{"formula": "Sc-Au-Zn-Al compound ScAuZnAl", "sg": "F-43m, no. 216", "case": "(1 1 0) surface plane, slab thickness = 11.4 Å", "xc": "HSE06", "remark": "doubtful: it includes the strain energy of another functional's geometry", "surface energy γ [J/m2]": 1.08}
{"formula": "CeAu4Zn2", "sg": "I4/mmm", "case": "(100) surface, 3.5 Å film", "xc": "PBEsol", "surface energy γ [J/m2]": 1.41}